{"compound": "zinc-blende cobalt mononitride", "method": "r2SCAN+rVV10//rev-vdW-DF2", "remark": "not checked against measurements; has imaginary modes", "heat of formation at 298 K from solid cobalt and N2 gas at 1 bar, with harmonic phonons [eV/atom]": 0.068}
{"compound": "amorphous silicon nitride with 20 at.% incorporated H (SiN:H, simulated as Si44N62H26)", "system": "reaction Si-H + HF → Si-F + H2 of one molecule with one Si-H bond, at one 1.47 Å bond picked as typical, with the attacked Si bonded to H at 1.47, N at 1.74, N at 1.75 and N at 1.77 Å, and the leaving H to 1 Si, with the molecule beside it, before it reacts", "method": "r2SCAN+rVV10", "remark": "the glass is a bond-switching model", "r(Si_attacked–H_leaving) [Å]": 1.47, "d(Si–F) between the attacked atom and the F from the molecule [Å]": 3.27, "distance of the transferred hydrogen atom from the molecule's fluorine atom [Å]": 0.99, "distance between the leaving H and the transferred H [Å]": 2.62}
{"compound": "tetragonal SrTiO3(001) exposing a bare TiO2 surface plane", "system": "etch step CF3I(g) → CF3 (on 1 O and 1 Ti) + I (on 1 Ti) (CF3I breaking its C-I bond), in-plane supercell area: 1.21 nm2", "method": "transition-state theory on ωB97M-V//r2SCAN+rVV10", "remark": "not checked against measurements", "log10 of the rate per vacant site in s⁻¹ for barrier crossing from the gas phase, 1 Torr and 25 °C": -30.9, "log10 of the rate per vacant site in s⁻¹ for barrier crossing from the gas phase, 1 Torr and 250 °C": -17.3, "log10 of the rate per vacant site in s⁻¹ for barrier crossing from the gas phase, 1 Torr and 600 °C": -9.8, "log10 of the rate constant (s⁻¹) from the adsorbed state at 25 °C": -28.2, "log10 of the rate constant (s⁻¹) from the adsorbed state at 250 °C": -10.8, "log10 of the rate constant (s⁻¹) from the adsorbed state at 600 °C": -1.5}
{"compound": "amorphous SiO2 with 4.1 OH groups/nm²", "system": "C atom (in C7H8OSi; bonded to H and 2 C; one of 5 alike) of the adsorbed product of the step O-H* + O-SiPh(OMe)2* → (O)2SiPh(OMe)* + MeOH (earlier: SiPh(OMe)3 binds at O-H and loses OMe as MeOH), adsorbed at an areal density of 0.69/nm²", "method": "PBEsol ΔSCF on r2SCAN+rVV10 geometries", "remark": "its lab check passed, but had no case like this; one small patch, and a learned potential made the glass; the surface is metastable, as it has a lower form; the product may have lower forms", "C 1s BE (vs. E_vac of the adsorbate-free surface, one-point calibration to experiment) [eV]": 290.34}
{"compound": "AbBcA BaCcB → AbBcA CbAaC sliding pathway of bilayer α-In2Se3 with its four-coordinate sides on the outside", "system": "-4% equibiaxial strain, bottom-up stacking notation, uppercase anions", "method": "r2SCAN+rVV10", "remark": "not checked against measurements; a layer's own planes slip at some shifts, so it may keep its form only by symmetry", "energy per unit length of a shear soliton (FK model) [eV/nm]": 0.658, "Frenkel-Kontorova tensile soliton energy [eV/nm]": 1.251, "tensile domain wall thickness in the FK model [nm]": 7.64}
{"compound": "CH2N adsorbed on W(110)", "method": "RPBE//rev-vdW-DF2", "remark": "the same calculation in rev-vdW-DF2 missed its lab check", "E_form (ref. CH4(g), NH3(g), H2(g)) [eV]": 0.49}
{"compound": "the reaction Al(CH3CH(CH2)CH3)3* + RhCl3* → Al(CH3CH(CH2)CH3)3Cl* + RhCl2* on Al/Rh-terminated RhAl(110)", "method": "rev-vdW-DF2", "remark": "this method puts whole depositions too far uphill", "energy of reaction with all species adsorbed separately [eV]": -0.55}
{"compound": "P substituting for Sc at the coincidence interface of Al3Sc(111) with N-terminated WC-type TaN(0001)", "system": "one solute atom per 0.87 nm², matched at 1:4 surface cells, rotated by 0°, TaN strained by -1.6% and -1.6%", "method": "GGA-PBEsol", "remark": "not checked against measurements; an idealized interface, with no sites tried inside the TaN", "solute segregation energy to the energetically preferred site from a substitutional site in bulk Al3Sc (negative if bound) [eV]": -0.72}
{"compound": "CuAu-I ordered GaInAs2", "system": "gallium-on-arsenic antisite (Ga(As)), alloy with ordered site occupancies, energetically preferred defect structure taken separately for each charge", "method": "HSE", "remark": "a charge isn't stable at this strain; not checked against measurements", "defect level E(0/-1) − E_v, hydrostatic strain with ΔV/V₀ = +1.5% [eV]": 0.564, "defect level E(0/-1) − E_v, (001) biaxial strain of +2% [eV]": 0.499, "(0/-1) charge transition level above the VBM at -1% strain under uniaxial stress along [100] of the tetragonal cell, most favorable defect orientation [eV]": 0.601, "(0/-1) charge transition level above the VBM at +1% strain under uniaxial stress along [100] of the tetragonal cell, most favorable defect orientation [eV]": 0.576}
{"compound": "monoclinic Hf0.5Zr0.5O2, space group P21/c, with La on 6.25% and Ta on 6.25% of cation sites", "system": "fully relaxed, single Hf14Zr14La2Ta2O64 SQS", "method": "r2SCAN+rVV10", "mean Z* of La [e]": 4.33, "mean Z* of Hf [e]": 5.20, "mean Z* of Zr [e]": 5.29, "mean Z* of Ta [e]": 6.29, "mean Z* of O [e]": -2.63}
{"compound": "GaAl3P4", "space_group": "P-43m", "system": "Bi on P's site, an ordered alloy, with the pure elements as reservoirs", "method": "HSE", "remark": "not checked against measurements", "defect formation energy E^f for a mid-gap Fermi level [eV]": 2.10, "most stable charge state with the Fermi level at midgap [e]": 0.00, "defect formation energy ΔH_D,q (q = +1, E_F = E_V) [eV]": 1.92, "defect formation energy ΔH_D,q (q = 0, E_F = E_V) [eV]": 2.10}
{"compound": "gas-phase dissociation tBu-dad⁺ → (CH3)3CNCHCNC(CH3)3 + H⁺", "system": "parent molecule: 1,4-di-tert-butyl-1,4-diazabutadiene", "method": "ωB97M-V//ωB97X-D3(BJ)", "remark": "not checked against measurements; the ion is at best metastable", "dissociation energy at 0 K [eV]": 9.10}
{"compound": "reaction CH2* → CH* + H* on Ir(111) precovered with 7.8 CH per nm²", "system": "periodic surface cell of 1.03 square nanometres", "method": "optB88-vdW//rev-vdW-DF2", "remark": "not checked against measurements", "energy of reaction with all species adsorbed separately [eV]": -0.14}
{"compound": "the gas-phase dissociative ionization e⁻ + TiF4(OH2) → TiF4⁺ + H2O + 2 e⁻", "method": "B2GP-PLYP-D3(BJ)//ωB97X-D3(BJ)", "remark": "not checked against measurements", "thermodynamic threshold energy at 0 K [eV]": 14.88}
{"compound": "clean Ge(001) 2×1", "system": "reaction Si2H6(g) → Si2H5* + H* (dissociative adsorption; Si2H5 goes to the Sn atom and H to the Ge atom) at neighbouring atoms of two dimers in one row (bare Ge and bare Sn), 2.56 nm² simulation cell", "method": "r2SCAN+rVV10", "d(Si–Sn) at the TS (bond formed) [Å]": 2.90, "d(H–Ge) at the TS (bond formed) [Å]": 1.75, "TS bond length of the Si–H bond that is cleaved [Å]": 1.84, "minimum possible magnitude of the imaginary frequency at the saddle point [1/cm]": 373}
{"compound": "gas-phase dissociative ionization e⁻ + Me2C=CH2 → CH3C(CH)CH3 + H⁺ + 2 e⁻", "system": "parent molecule: isobutene", "method": "PBE0-D3(BJ)//ωB97X-D3(BJ)", "thermodynamic threshold energy at 0 K [eV]": 18.27}
{"compound": "ZnO (P63mc) with Hf on 6.25% of the Zn sites (2.6×10²¹ cm⁻³)", "system": "periodic array of neutral dopants, at the undoped r2SCAN lattice, no spin-orbit coupling", "method": "r²SCAN", "remark": "not checked against measurements", "n/N_D": 2}
{"compound": "surface-bound CN on aluminum-terminated RuAl(100)", "method": "r2SCAN+rVV10//rev-vdW-DF2", "remark": "the same calculation in rev-vdW-DF2 missed its lab check", "E_form (ref. CH4(g), NH3(g), H2(g)) [eV]": 2.45}
{"compound": "Ta(CH3)3Cl(ads) → Ta(CH3)3(ads) + Cl(ads) on Al-terminated Al3Ta(110)", "method": "r2SCAN+rVV10//rev-vdW-DF2", "remark": "the same calculation in rev-vdW-DF2 missed its lab check", "E_TS − E_IS, with the adsorbed reactant as initial state [eV]": 0.56}
{"compound": "IGZO (InGaZnO4)", "space_group": "P2/m", "system": "iron on the gallium site (Fe(Ga)), Ga and Zn ordered in rows, charge +1, spin 2, about Cs symmetry, nucleus: Ga with 5 O at 1.87 to 2.15 Å, 3.32 Å from the atom with the most spin, mean of 2 alike", "method": "HSE", "atomic spin population (Voronoi partitioning) [electrons]": 0.005, "s-projected spin magnetization within the atom's PAW sphere [electrons]": 0.002, "p-projected spin magnetization within the atom's PAW sphere [electrons]": 0.003, "d-orbital spin population in the atom's PAW sphere [electrons]": 0.002}
{"compound": "SiH3CH2CHCH2* → CH2CHCH2* + SiH3* reaction on silicon-terminated MnP-type RhSi(011) (axes b < a < c)", "method": "RPBE//rev-vdW-DF2", "remark": "not checked against measurements", "energy of reaction with all species adsorbed separately [eV]": -0.80}
{"compound": "Ti-N cleavage by F⁻(aq) in Ti(OH)3-NH2 (oxidized Ti nitride surface, cluster model)", "system": "3 additional explicit water molecules, 1 M etchant, pathway in which the metal first binds the incoming group", "method": "ωB97M-V/C-PCM//B3LYP-D4", "remark": "this method missed its lab check; includes the metal's uptake of water; the metal may hold too few waters", "relative Gibbs energy of the pre-reactive complex (25 °C, separated reactants as zero) [kJ mol⁻¹]": -2.3, "Gibbs free energy of the first transition state (Ti-F bond formation) relative to the separated reactants at 25 °C [kJ mol⁻¹]": 7.4, "ΔG of the intermediate vs. separated reactants (bond intact, new ligand other than H2O on the metal, 25 °C) [kJ mol⁻¹]": -30.9, "Gibbs free energy of TS2 (Ti–N bond cleavage) relative to the separated reactants at 25 °C [kJ mol⁻¹]": -17.6, "product-complex free energy at 25 °C, referenced to the free reactants [kJ mol⁻¹]": -24.2}
{"compound": "silicon (100) surface in the 2×1 reconstruction with one hydrogen atom bonded to each dimer atom", "system": "C atom (in C2H2; bonded to H and C, and to Si of the surface; one of 2 alike) of reacted C2H2 (inserted into a surface Si-Si bond), adsorbed at an areal density of 0.85/nm²", "method": "HSE06 ΔSCF on r2SCAN+rVV10 geometries", "remark": "not checked against measurements; other products may be lower; less sure, as electrons probably drifted into a level that the hole pulls down", "shift in carbon 1s binding energy from that of carbon bonded to hydrogen and carbon in C2H2 vapor [eV]": -2.86}
{"compound": "bare Mo(110)", "system": "reaction Mo(PhEt)2 → C16H19Mo* + H* (by C-H scission; Mo(PhEt)2 = bis(ethylbenzene)molybdenum) at a full inhibitor layer of butanal (bound by butanal → C4H7O* + ½ H2; 5.9 per nm²), less one molecule per cell,, 1.54 nm² cell, gas at 10 Pa", "method": "transition-state theory on optB88-vdW//r2SCAN+rVV10", "remark": "not checked against measurements; with estimated vibrations", "Arrhenius activation energy for reaction from the adsorbed state (250 °C) [eV]": 1.64, "log10 of the rate constant from the adsorbed state in s⁻¹ at 250 °C": -3.3, "log10 of the backward rate constant (s⁻¹) at 250 °C": 5.9, "log10 of the reaction probability at 250 °C": -14.4}
{"compound": "gaseous SnF4(CO)⁻", "system": "doublet, in loosely held pieces, anion of: carbonyltetrafluorotin", "method": "ωB97X-D3(BJ)", "charge on the Sn atom from Hirshfeld population analysis (HPA) [e]": 0.49, "lowest F Hirshfeld atomic charge [e]": -0.38, "most positive stockholder (Hirshfeld) charge of any F atom [e]": -0.35, "Hirshfeld spin population on the Sn atom": 0.61, "least positive Hirshfeld spin population of any fluorine atom": 0.05, "maximum Hirshfeld atomic spin population for F": 0.15}
{"compound": "H-terminated Si(001)-(2×1)", "system": "neutral Bi atom on Si's site, computational cell spanning 2.36 nm^2", "method": "HSE06-D3(BJ)//r2SCAN+rVV10", "remark": "r2SCAN+rVV10 missed its lab check; its electronic state is in doubt", "segregation energy from the ninth atomic layer to the second atomic layer (negative if favourable) [eV]": -0.18, "segregation energy from the ninth atomic layer to the third atomic layer (between the dimer rows) (negative if favourable) [eV]": -0.14, "segregation energy from the ninth atomic layer to the third atomic layer (under a dimer row) (negative if favourable) [eV]": 0.16, "segregation energy from the ninth atomic layer to the fourth atomic layer (between the dimer rows) (negative if favourable) [eV]": -0.14, "segregation energy from the ninth atomic layer to the fourth atomic layer (under a dimer row) (negative if favourable) [eV]": 0.25, "segregation energy from the ninth atomic layer to the sixth atomic layer (negative if favourable) [eV]": 0.00}
{"compound": "hafnium oxide (HfO2)", "space_group": "Pca2_1", "system": "titanium on the hafnium site (Ti(Hf)), global-minimum configuration found for each charge state", "method": "DD-r2SCAN", "remark": "not checked against measurements", "E(−1/−2) - E_VBM [eV]": 5.58, "pressure dependence of the (-1/-2) level above E_V, d(E_T − E_V)/dP [meV/GPa]": 34, "pressure dependence of the (-1/-2) level depth below E_C, d(E_C − E_T)/dP [meV/GPa]": -23}
{"compound": "Al3Pt2", "space_group": "P-3m1", "system": "DFT-r2SCAN optimised crystal structure", "method": "LAK", "ballistic-limit conductance per cross-sectional area, current crossing the (0001) plane [×10¹⁵ S/m²]": 0.314, "ballistic-limit conductance per cross-sectional area, current crossing the (10-10) plane [×10¹⁵ S/m²]": 0.482, "ballistic-limit conductance per cross-sectional area, current crossing the (11-20) plane [×10¹⁵ S/m²]": 0.485, "ballistic-limit conductance per cross-sectional area, current crossing the (10-11) plane [×10¹⁵ S/m²]": 0.437}
{"compound": "amorphous In-Ga mixed oxide with a molar In-to-Ga ratio of 1:1", "system": "12 non-hydroxyl O atoms (those within 4 Å of the defect) at interstitial H (charge -1; as a hydroxyl; nearest metals Ga at 2.4 Å, Ga at 2.4 Å, Ga at 2.6 Å, In at 2.9 Å and In at 3.1 Å)", "method": "r²SCAN", "remark": "not checked against measurements; a learned potential made the glass; it may ionize in a larger cell; metals trap two of the electrons, and in HSE06 such forms are almost never as stable as charge +1; includes a lasting rearrangement of the glass; without the cell's charged background, about 0.2 eV higher per unit of positive charge", "mean initial-state O 1s core-level shift (CLS) in binding energy vs. the same atoms without the defect [eV]": -0.01}
{"compound": "a-Si3N4 with 4.3 NH2/nm² and 4.3 NH/nm²", "system": "reaction RuO4 → RuO4* (in which the surface's Si-N bond parts) at a full inhibitor layer of acetylacetone (enol) (bound by Hacac + NH2* → C5H7O2* + NH3; 3.4 per nm²), 1.16 nm² periodic slab model", "method": "optB88-vdW//r2SCAN+rVV10", "remark": "not checked against measurements; from a constrained structure, not a true saddle; its edge-sharing tetrahedra may be unusually reactive; one patch of a glass that a learned potential made; the slab has a lower form", "ΔE_TS (vs. separated reactants) [eV]": 2.41, "transition-state energy relative to the adsorbed state [eV]": 2.97, "shift of the transition-state energy by the inhibitor, inhibited less uninhibited surface, each at its best site [eV]": 2.23}
{"compound": "oxidation of Ge(SiH3)2(OH)–SiH3 (SiGe model cluster) at the Ge–Si bond by CH3COOOH(aq)", "system": "3 more waters included explicitly, 1 mol dm⁻³ etchant, oxidation proceeds stepwise", "method": "r2SCAN-D4/SMD//B3LYP-D4", "remark": "this method missed its lab check; the change with temperature is unreliable; the vibrations don't confirm a saddle; ωB97M-V's barriers for Ge and SiGe are far above those from measured etch rates", "log10(k_Eyring/s⁻¹) per bond at 80 °C with 1 mol/L etchant": 1.3}
{"compound": "Si-N cleavage reaction in silicon nitride wet etching by aqueous OH⁻ (model cluster Si(NH2)3-NHSiH3)", "system": "3 extra explicit H2O, [etchant] = 1 M, associative pathway", "method": "LC-ωPBE-D3(BJ)/SMD//B3LYP-D4", "remark": "this method missed its lab check; the change with temperature is unreliable; ωB97M-V's Si-N barriers are far below those from measured etch rates", "log10(k_Eyring/s⁻¹) per bond at 80 °C with 1 mol/L etchant": 0.9}